First-principles data

Na<sub>2</sub>PdS<sub>2</sub> [Cmc2<sub>1</sub>]; r2SCAN; crystallographic density D<sub>x</sub>: 3.633 g/cm^3; average distance from each atom to its closest neighbor: 2.564 angstrom; unit-cell edge length a: 3.551 angstrom; b lattice parameter: 10.29 angstrom; cell length c: 10.83 angstrom; d<sub>avg</sub> (Na site to first-shell neighbours): 3.241 angstrom